Calculated properties

At the r2SCAN meta-GGA level, MoRu in P2₁/m, No. 11 (remark: doubtful) shows a mean Fermi velocity of 4.477 10⁵ m/s.
At the HSE06 hybrid DFT level, Sr2CuGa in R3m (remark: doubtful) shows a mean Fermi velocity of 3.758 10⁵ m/s.